Calculated properties

Q: What does PBE give for NbP₂Ta [No. 44]?
A: The volume is 16.0 Å³/atom.

Q: What does PET-MAD-S 1.6 (machine-learned potential) give for N₄NbTaTi₂ [No. 10]?
A: The shear modulus (Hill average) is 127.0 GPa, the Young's modulus (Hill average) is 328.6 GPa, the Poisson's ratio (Hill average) is 0.293, the longitudinal speed of sound in a polycrystal is 7.045 km/s, the transverse speed of sound in a polycrystal is 3.808 km/s and the elastic Debye temperature is 585.6 K.

Task: estimate the r2SCAN result for Al₂N₃Sc [No. 156].
Answer: static dielectric constant 10.1

Q: What does PBE give for Pt2Mo-type VNi2 [Immm] (at 4.5 GPa)?
A: The longest distance from Ni to its first shell of neighbours is 2.537 Å and the change in volume is -2.039 %.

Q: What does PBE0@PBE give for ZrS2 [P21/c] (+0.8% biaxial strain in the (010) plane)?
A: The computed band gap is 2.27 eV.
Measurements on unstrained ZrS2 (phase not stated) find a band gap of 1.68 eV (indirect).

Task: estimate the MACE-MPA-0 (machine-learned potential) result for HfNi₂Sb [No. 194] (under biaxial strain of +3% in the (112̄0) plane).
Answer: volume 16.4 Å³/atom

Task: estimate the SevenNet-0 (machine-learned potential) result for AlNi₆Ru [No. 123].
Answer: formation energy -0.20 eV/atom

Q: What does r2SCAN give for strontium titanium oxide (SrTiO₃) [No. 99] (under biaxial strain of +1.6% in the (001) plane)?
A: The energy relative to the unstrained cell is 6.921 meV/atom and the mean in-plane stress, positive in tension is 5.618 GPa.

Task: estimate the PBE result for Pb6SeS5 [C2/m] (-0.75% biaxial strain in the (010) plane).
Answer: volume 27.3 Å³/atom

Task: estimate the PBEsol result for GaN₂Sc [No. 115].
Answer: volume 12.8 Å³/atom

Task: estimate the HSE06 result for calcium sulphate (CaSO₄) [No. 216] (under uniaxial strain of +1% in the [111] direction).
Answer: computed smallest direct gap 6.552 eV

Q: What does MACE-MPA-0 (machine-learned potential) give for RhRu₃ [No. 187]?
A: The elastic constant C44 is 161.2 GPa, the Poisson's ratio (Hill average) is 0.261, the longitudinal speed of sound in a polycrystal is 6.992 km/s, the transverse speed of sound in a polycrystal is 3.979 km/s and the elastic Debye temperature is 547.5 K.